{"compound": "rhombohedral barium titanate", "method": "r2SCAN meta-GGA", "ΔHf [eV/atom]": -3.41, "measured": "BaTiO3 (P4mm): formation enthalpy = -1659.8 kJ/mol, or -3.4405 eV/atom (298 K)"}
{"compound": "orthorhombic SrFePt", "space_group": "Imma, No. 74", "system": "+1.2% uniaxial strain along [100]", "method": "GGA-PBEsol", "lattice parameter a [Å]": 5.205, "b-axis length [Å]": 5.665, "cell length c [Å]": 7.590, "D_calc [g/cm^3]": 10.05, "average nearest-neighbor distance [Å]": 2.805, "shortest Sr nearest-neighbour distance [Å]": 3.111}